| crystal | method | remark | thermodynamic threshold energy at 0 K [eV] |
|---|---|---|---|
| dissociative electron capture by GeH₂(SiH₃) in the gas phase giving GeH₂ + SiH₃⁻ | B2GP-PLYP-D3(BJ)//ωB97X-D3(BJ) | not checked against measurements | 0.87 |
| the gas-phase ion-pair formation e⁻ + Ir(SiH3) → Ir⁻ + SiH3⁺ + e⁻ | CCSD(T)//ωB97X-D3(BJ) | not checked against measurements | 9.53 |